Computed values

Compound; Symmetry; Theory; Result
LuSc3Al8; R3m; DFT-r2SCAN; "crystallographic density Dx 3.99 g/cm^3; ΔE vs. competing phases 1 meV per atom; cohesive energy Ec 4.30 eV/atom; Fermi-level density of states 0.56 per eV per atom"
La5NSe4; I4/m; DFT-r2SCAN; "rigidity modulus 39 GPa; Young's modulus E 100 GPa"